Simulation summary

r2SCAN with semicore states gives an O atom (bonded to 2 In and 2 Zn at 1.91 to 2.28 Å) in InGaZnO₄ in the amorphous phase (quenched, defect-free, sample ID 6) (remark: such values missed their lab check; a learned potential made the glass) a ¹⁷O quadrupole coupling C_Q (eQV_zz/h) of -2.74 MHz. DFT-r2SCAN predicts that an O atom (bonded to 4 In at 2.16 to 2.27 Å) in amorphous phase of In-Ga-Zn-O with 10:1:1 cation stoichiometry (quenched, defect-free, sample ID 1) (remark: such values missed their lab check; a learned potential made the glass; the sign means little, as η is near 1) has a ¹⁷O quadrupole coupling C_Q (eQV_zz/h) of -2.76 MHz and an asymmetry ηQ of the quadrupole coupling tensor of 0.96. r2SCAN with semicore states gives an O atom (bonded to 3 Ga at 1.82 to 1.91 Å) (the lower in coupling of 2 such) in amorphous Ga2O3 (defect-free, quenched sample 2) (remark: such values missed their lab check; a learned potential made the glass) a ¹⁷O quadrupole coupling C_Q (eQV_zz/h) of 4.90 MHz. DFT-r2SCAN predicts that an O atom (bonded to 1 In, 1 Ga and 1 Zn at 1.85 to 2.19 Å) in amorphous phase of In-Ga-Zn-O with 2:1:1 cation stoichiometry (quenched, defect-free, sample ID 3) (remark: such values missed their lab check; a learned potential made the glass) has a ¹⁷O quadrupole coupling C_Q (eQV_zz/h) of 3.47 MHz and an asymmetry ηQ of the quadrupole coupling tensor of 0.47. HSE06 on r2SCAN geometries predicts that an O atom (bonded to 1 In, 1 Ga and 1 Zn; 3.00 Å from the defect) at an O vacancy holding one H (charge -1; as H on metal; the missing O was bonded to 1 In, 1 Ga and 2 Zn; nearest metals Zn at 1.9 Å, Zn at 1.9 Å, In at 2.5 Å, Ga at 2.9 Å and In at 3.4 Å) in amorphous In-Ga-Zn oxide (In:Ga:Zn = 1:1:2) (remark: such values missed their lab check; a learned potential made the glass; it may ionize in a larger cell; metals trap two of the electrons, and in HSE06 such forms are almost never as stable as charge +1; includes a lasting rearrangement of the glass) has a ¹⁷O quadrupole coupling C_Q (eQV_zz/h) of 4.14 MHz. DFT-r2SCAN gives an O atom (bonded to 4 Zn; 2.58 Å from the defect) at an O vacancy (charge +2; the missing O was bonded to 1 In and 3 Zn; nearest metals In at 2.0 Å, Zn at 2.4 Å, Zn at 2.4 Å, Zn at 2.5 Å and Zn at 3.1 Å) in amorphous phase of In-Ga-Zn-O with 1:1:4 cation stoichiometry (remark: such values missed their lab check; a learned potential made the glass; the sign means little, as η is near 1) a ¹⁷O quadrupole coupling C_Q (eQV_zz/h) of -2.70 MHz and an asymmetry ηQ of the quadrupole coupling tensor of 0.95. HSE06 on r2SCAN geometries predicts that an O atom (bonded to 1 In, 1 Ga and 1 Zn; 3.51 Å from the defect) at an O vacancy (charge 0; the missing O was bonded to 1 In, 2 Ga and 1 Zn; nearest metals In at 1.7 Å, Ga at 2.0 Å, Zn at 2.1 Å, Ga at 2.2 Å and In at 3.7 Å) in amorphous phase of In-Ga-Zn-O with 3:1:2 cation stoichiometry (remark: such values missed their lab check; a learned potential made the glass; it may ionize in a larger cell) has a ¹⁷O quadrupole coupling C_Q (eQV_zz/h) of 5.02 MHz.